Computed values

With GFN1-xTB (tight binding), we obtain for SnGe$_3$Si$_6$ [No. 119] (-3% uniaxial deformation along [110]) a cell volume per atom of 23 Å³ per atom. With PET-OMat-S (machine-learned potential), we obtain for MgZn$_3$S$_2$Te$_2$ [No. 5] a cell volume per atom of 25 Å³ per atom. With BLYP, we obtain for Sc$_3$In$_2$N$_5$ [No. 166] a calculated bandgap energy of 1.2 eV. With DFT (LDA), we obtain for Zr2SnS6 [C2/m] (remark: doubtful: it includes the strain energy of another functional's geometry) an E$_{form}$ of -1.2 eV atom⁻¹. Calculations on GaAl$_5$P$_5$As [No. 8] (P = 2 GPa) with mBJ yield a calculated min. direct gap of 2.537 eV. Calculations on Ge$_5$SSe$_4$ [No. 12] with DFT-r2SCAN yield a cell volume per atom of 22 Å³ per atom. Calculations on Al2WMo [P4mm] with DFT-PBEsol (remark: without LO-TO splitting) yield a highest-frequency Γ mode without LO–TO splitting of 363 cm-1. With MS2, we obtain for Ga$_2$AlN$_3$ [No. 119] (-2.25% biaxial strain parallel to (110)) a strain-induced change in total energy of 10.62 meV atom⁻¹ and a mean biaxial stress (tension positive) of -6.492 GPa.